With optPBE-vdW, we obtain for MgCoCuZn in Pmmm, no. 47 (same cell size and shape as MgRhCuZn) a net spin moment of 0.18 μB/atom. Calculations on ReCo3 in P63/mmc, no. 194 (same cell size and shape as ReIr3) with GGA-PBEsol yield a net spin moment of 0.53 μB/atom. With HSE06, we obtain for FePd8Cu2 in C2/m (-2% biaxial strain in the (001) plane) a net spin moment of 0.53 μB/atom. With HSE06, we obtain for BaSrLa2CoTe2O12 in R3, no. 146 a net spin moment of 0.16 μB/atom. Calculations on MnTiF6 (manganese(II) hexafluorotitanate) in P-1, no. 2 ((010) plane strained biaxially by -1%) with HSE12s yield a net spin moment of 0.00 μB/atom. Calculations on CeBiTe in P4/nmm, no. 129 (same cell size and shape as LaBiTe) with r²SCAN yield a net spin moment of 0.32 μB/atom. Calculations on TaNb2MoCo8 in P3m1, no. 156 (pressurized to 5 GPa) with rev-vdW-DF2 (remark: doubtful) yield a net spin moment of 0.03 μB/atom. With GGA-PBEsol, we obtain for EuPd5 in P6/mmm (+1% biaxial strain in the (0001) plane) a net spin moment of 1.09 μB/atom. With HSE06, we obtain for Li2NiPbO4 in P2/m, no. 10 a net spin moment of 0.25 μB/atom. With GGA-PBEsol, we obtain for LaNiO4 in P-1, no. 2 a net spin moment of 0.16 μB/atom. With GGA-PBEsol, we obtain for Mn4Fe2PbSn in P-4m2, no. 115 (remark: not the ground state; doubtful: the cells may be in different spin or electronic states, so their differences needn't come from the stated change) a net spin moment of 1.71 μB/atom. Calculations on LaFe4Al8 in I4/mmm (spins ferromagnetic) with GGA-PBEsol yield a net spin moment of 0.44 μB/atom.